Computed values

Q: What does LDA give for rhombohedral FOY (0001) in R-3m, no. 166 (6.3 Å film)?
A: The IP is 6.7 eV.

Task: estimate the PBEsol result for rhombohedral F3In (11-20) in R-3c, no. 167 (13.5 Å film).
Answer: IP 9.6 eV

Q: What does r2SCAN give for NaCl-type MgSe (0 0 1) (8.2 Å film)?
A: The IP is 5.6 eV.

Q: What does r2SCAN give for monoclinic GaIn3Se2Te2 (1 0 0) in C2, no. 5 (8.1 Å film) (remark: doubtful: the cells may differ in a second way, such as a distortion that only some of them made, so their differences needn't come from the stated change)?
A: The IP is 5.2 eV.

Task: estimate the WC result for hexagonal GeO2 (0001) (5.6 Å film).
Answer: IP 8.1 eV

Task: estimate the r2SCAN result for the (110) surface of Na2PtH6 in Fm-3m (7.7 Å film).
Answer: IP 6.5 eV

Q: What does rev-vdW-DF2 give for a two-dimensional crystal of brucite H2MgO2 in P-3m1, no. 164 (1 layer)?
A: The IP is 4.7 eV.

Task: estimate the PBE result for a sheet of PbO.
Answer: IP 4.5 eV